DFT results

Calculations on Cs3 Cu1 F5 (space group P4/mbm, tetragonal) with DFT-PBE yield a largest atomic spin magnetic moment of 0.672 Bohr magnetons.